First-principles data

## Ca2 Se4 Sn1 in Cmmm, no. 65
SevenNet-l3i5 (machine-learned potential) results
incompressibility: 34 GPa

## Ag1 Mo1 Pd4 in Pmmm, no. 47, biaxial ε_∥ = -1.2%, (010) plane
PET-OMAD-S (machine-learned potential) results
atomic volume: 14.7 Å^3/atom

## Hf2O3 in C2/m
PBEsol results
incompressibility: 155 GPa

## Ge2 Ni3 Pt1 in P-6m2, no. 187
N12 results
atomic volume: 12.6 Å^3/atom

## CsCl-type iron monosilicide, biaxial ε_∥ = +0.5%, (111) plane
PET-MAD-S 1.6 (machine-learned potential) results
strain energy E_s: 0.786 meV per atom
⟨σ_∥⟩ (tension positive): 2.478 GPa

## Sc1 Se3 Si1 in P-31m, no. 162
r²SCAN+D3(BJ) results
atomic volume: 24.3 Å^3/atom

## C22H12S2 in P2_1, no. 4, sheared by +4.5% between the [010] and [100] axes
SCC-DFTB+LJ (tight binding) results
remark: doubtful: the cells may differ in a second way, such as a distortion that only some of them made, so their differences needn't come from the stated change
direction-averaged hole mass m_h (harmonic mean): 3.478 m_0

## Al6 S1 Se5 in P3m1, no. 156
PET-OMAD-S+D3(BJ) (machine-learned potential) results
atomic volume: 22.8 Å^3/atom